[r2SCAN+rVV10] pristine W(110), MoF6 adsorbed on a full inhibitor layer of butanethiol (bound by BuSH → C4H9* + S* + ½ H2; 2.7 per nm²), less one molecule per cell,, surface cell area 1.48 nm²: shortest distance from the molecule's F to the surface's W = 2.07 Å, height of the precursor's Mo above the undisturbed layer's top heavy atom = -1.0 Å, net Bader charge of the adsorbed molecule = -1.60 e
[ωB97M-V//ωB97X-D3(BJ)] formation of the GeH3⁺/TiCl3⁻ ion pair in electron collisions with free Ti(GeH3)Cl3 molecules (remark: not checked against measurements; far from the other functionals): thermochemical threshold energy at 0 K = 7.18 eV